r²SCAN predicts that Hf5H3 (R-3m, no. 166) has a formation energy of -0.28 eV atom⁻¹.